Computed values

According to DFT (LDA), a Ga dopant on an Al site in Al2AsSb (space group #122) (5% Ga doping) has a calculated largest gap near EF of 1.246 eV and a calculated HOMO-LUMO gap of 1.246 eV. At the HSE12s+SOC level, Au2RbPSe4 (space group #23) shows a calculated largest gap near EF of 1.861 eV and a calculated HOMO-LUMO gap of 1.861 eV.